orthorhombic RbK₂MgCl₅ [Immm] by r2SCAN+rVV10 shifted to the HSE06 gap → E_onset (direct absorption, α = 1/μm) 6.34 eV, theoretical absorption onset relative to the band gap 0.23 eV, E_onset (direct absorption, α = 10/μm) 7.23 eV, α at 589 nm (direct transitions only) 0.00 per μm, ideal solar cell efficiency for a 0.5 μm thick absorber with direct absorption only 0.0 %
hexagonal Pb₃Cd₃(BO₃)₄ [P6₃/m] by r2SCAN shifted to the HSE06 gap → E_onset (direct absorption, α = 1/μm) 4.51 eV, theoretical absorption onset relative to the band gap 0.68 eV, E_onset (direct absorption, α = 10/μm) 4.71 eV, α at 589 nm (direct transitions only) 0.00 per μm, ideal solar cell efficiency for a 0.5 μm thick absorber with direct absorption only 0.0 %
C3H9NOSi [P21/c] by r2SCAN+rVV10 shifted to the HSE06 gap → E_onset (direct absorption, α = 1/μm) 5.86 eV, theoretical absorption onset relative to the band gap 0.03 eV, E_onset (direct absorption, α = 10/μm) 5.95 eV, α at 589 nm (direct transitions only) 0.00 per μm, ideal solar cell efficiency for a 0.5 μm thick absorber with direct absorption only 0.0 %
monoclinic C₈H₁₂Br₄ [P2₁/c] by r2SCAN+rVV10 shifted to the HSE06 gap → E_onset (direct absorption, α = 1/μm) 6.00 eV, theoretical absorption onset relative to the band gap 0.12 eV, E_onset (direct absorption, α = 10/μm) 6.29 eV, α at 589 nm (direct transitions only) 0.00 per μm, ideal solar cell efficiency for a 0.5 μm thick absorber with direct absorption only 0.0 %
trigonal C₆H₁₈Cl₂N₁₈O₄Zn [P3] by r2SCAN+rVV10 shifted to the HSE06 gap → E_onset (direct absorption, α = 1/μm) 5.88 eV, theoretical absorption onset relative to the band gap 0.02 eV, E_onset (direct absorption, α = 10/μm) 5.93 eV, α at 589 nm (direct transitions only) 0.00 per μm, ideal solar cell efficiency for a 0.5 μm thick absorber with direct absorption only 0.0 %
triclinic MgNiP₂O₇ [P-1] by r2SCAN+U shifted to the HSE06 gap → E_onset (direct absorption, α = 1/μm) 5.15 eV, theoretical absorption onset relative to the band gap 0.05 eV, E_onset (direct absorption, α = 10/μm) 6.47 eV, α at 589 nm (direct transitions only) 0.00 per μm, ideal solar cell efficiency for a 0.5 μm thick absorber with direct absorption only 0.0 %
monoclinic lithium triniobate [C2/c] by r2SCAN shifted to the HSE06 gap → E_onset (direct absorption, α = 1/μm) 4.65 eV, theoretical absorption onset relative to the band gap 0.28 eV, E_onset (direct absorption, α = 10/μm) 4.84 eV, α at 589 nm (direct transitions only) 0.00 per μm, ideal solar cell efficiency for a 0.5 μm thick absorber with direct absorption only 0.0 %
orthorhombic Sr₄V₂O₄(Se₂O₅)(SeO₃)₄ [Fdd2] by r2SCAN shifted to the HSE06 gap → E_onset (direct absorption, α = 1/μm) 4.18 eV, theoretical absorption onset relative to the band gap 0.03 eV, E_onset (direct absorption, α = 10/μm) 4.65 eV, α at 589 nm (direct transitions only) 0.00 per μm, ideal solar cell efficiency for a 0.5 μm thick absorber with direct absorption only 0.0 %